zinc-blende AlP, +2.25% (001) biaxial strain, out-of-plane dimension fixed
functional: PET-OMAD-S (machine-learned potential)
strain energy: 11.36 meV atom⁻¹
avg. in-plane stress (+ = tension): 3.795 GPa